Simulation summary

With r2SCAN+rVV10, we obtain for melt-quenched amorphous Ge10Te63Se27 (remark: a learned potential made the glass) a mass density (ρ) of 5.243 g cm⁻³, an elastic modulus of 18.216 GPa, a mean coordination number of 2.390, an average distance between bonded atoms of 2.659 angstrom and a formation energy per atom of 0.030 eV atom⁻¹.
Calculations on melt-quenched amorphous As39Ge24Se37 with r2SCAN+rVV10 (remark: a learned potential made the glass) yield a mass density (ρ) of 4.61 g cm⁻³.
With r2SCAN+rVV10, we obtain for melt-quenched amorphous 38ZnO-35.4SnO2-15.2In2O3-11.4Ga2O3 (mol%) (remark: a learned potential made the glass) a mass density (ρ) of 6.32 g cm⁻³.
With r2SCAN+rVV10, we obtain for melt-quenched amorphous 47.1Bi2O3-52.9BaO (mol%) (remark: a learned potential made the glass) a mass density (ρ) of 7.143 g cm⁻³, an elastic modulus of 35.537 GPa, an average coordination number of the cations of 5.034, an average distance between bonded atoms of 2.451 angstrom and a formation energy per atom of -1.814 eV atom⁻¹.